Computed values

Ba$_{2}$BiPSr (P4/mmm) / LDA / formation energy -1.0 eV/atom
C$_{3}$Mo$_{2}$N$_{4}$Ti$_{5}$ (Cm) / PBEsol / volume 10 Å³/atom
CoNiPtRu (Pmmm) / PBE / formation energy 0.1 eV/atom
half-Heusler HfNiSi, under uniaxial strain of +2.25% in the [001] direction / SCAN / energy relative to the unstrained cell 6.267 meV/atom / uniaxial stress, positive in tension 5.433 GPa
HfN$_{2}$Zr (P4mm), +2% biaxial strain in (001), no Poisson relaxation / PBEsol / mean distance to the nearest neighbour 2.257 Å / shortest distance from Zr to its first shell of neighbours 2.289 Å / longest distance from Zr to its first shell of neighbours 2.315 Å
C$_{4}$GeSi$_{3}$ (P3m1) / GW (G₀W₀@PBE) / calculated band gap 2.0 eV
Ge$_{2}$O$_{6}$Ti (C222) / HSEsol / calculated smallest direct gap 5.568 eV
NbO (Pm-3m), +1% biaxial strain in the (001) plane / PBE / density of states within about 0.2 eV of the Fermi level 0.410 states/eV per atom / energy relative to the unstrained cell 4.303 meV/atom / mean in-plane stress, positive in tension 5.474 GPa
Au2AgSn (P-6m2), +2% biaxial strain in the (0001) plane / LDA / lattice constant a 4.248 Å / lattice constant c 5.328 Å / density 12.38 g/cm³ / mean distance to the nearest neighbour 2.712 Å / shortest distance from Sn to its first shell of neighbours 2.798 Å / longest distance from Sn to its first shell of neighbours 2.798 Å
Cd$_{3}$Se$_{2}$SnTe$_{2}$ (P4mm), +2% isotropic strain within the (001) plane / LDA / volume 26 Å³/atom
MnP3O9 (Cc) / PBE+U / formation energy -2.5 eV/atom
CdHgSTe (Pmm2), +2% biaxial strain in the (001) plane, other dimensions held / PBE+D4 / energy relative to the unstrained cell 7.299 meV/atom / mean in-plane stress, positive in tension 1.832 GPa
rock-salt NiO, -1.5% isotropic strain within the (001) plane / LDA (VWN) (remark: not the ground state) / magnetic moment 0.0 μB/atom
CSi$_{7}$ (P$\bar{4}$3m) / GFN1-xTB (tight binding) / density of states within about 0.2 eV of the Fermi level 0.144 states/eV per atom
Cu2FCl (P4/mmm), at 2 GPa / PBEsol / change in volume -2.405 %
Hf$_{2}$O$_{8}$TiZr (C222), +2.4% isotropic strain within the (001) plane / PBEsol / longest distance from Zr to its first shell of neighbours 2.114 Å / strain normal to the (001) plane -2.933 %